DFT results

WC run on BeZnTeS in Cm (remark: doubtful: it includes the strain energy of another functional's geometry) finished: energy of mixing from BeZnS2 and BeZnTe2 in the Cm structure = 57.19 meV/atom